DFT results

According to r2SCAN+rVV10, the etch step (*Si)GeHCl2 → *SiCl + GeHCl(g) (GeHCl leaving) on (111) surface of silicon with one H atop every top-layer Si atom (1.15 nm² supercell) (remark: not checked against measurements) has a reaction energy to the adsorbed products, before desorption of 0.94 eV. At the HSE06 level, wurtzite Zn0.67Mg0.33O doped with Al (12.5% of cation sites), charge-compensated by cation vacancies (6.25% of cation sites) (unstressed single-domain crystal, disorder represented by a single Zn23Mg16Al6O48 quasirandom cell) (remark: not checked against measurements) shows an elastic stiffness coefficient c11 (Voigt notation) of 192 GPa, an elastic stiffness coefficient c12 (Voigt notation) of 101 GPa, an elastic stiffness coefficient c13 (Voigt notation) of 86 GPa, an elastic stiffness coefficient c33 (Voigt notation) of 161 GPa and an elastic stiffness coefficient c44 (Voigt notation) of 47 GPa. At the rev-vdW-DF2 level, Ru(cyclo[CCHCHCHCH])(C2H5)(CO)2/Ru(10-15) (remark: this method missed its lab check) shows a formation energy ΔEf with respect to solid ruthenium and gaseous CH4, H2O and H2 of 6.79 eV. According to transition-state theory on rev-vdW-DF2//r2SCAN+rVV10, the reaction O-H* + RuO4 → O* and (RuO4·H)* on a-MoO3 surface (4.1 OH nm⁻²) representing the native oxide of molybdenum (1.46 nm² surface unit cell, gas-phase pressure of 10 Pa) (remark: this method missed its lab check on sticking probabilities; a lower path may exist; one patch of a glass that a learned potential made; with estimated vibrations) has a log k (base 10, k in s⁻¹) for the surface reaction from the adsorbed state at 250 °C of 1.9.